Computed values

| formula | space group | case | theory | density of states N(E) averaged over approximately EF ± 0.2 eV [states/eV per atom] | energy relative to the unstrained structure [meV/atom] | half-trace of the in-plane stress tensor (compression negative) [GPa] |
|---|---|---|---|---|---|---|
| NbSnS2Se2 | P-3m1 | +2.4% biaxial strain in the (0001) plane | r2SCAN+D3(BJ) | 0.395 | 12.54 | 3.615 |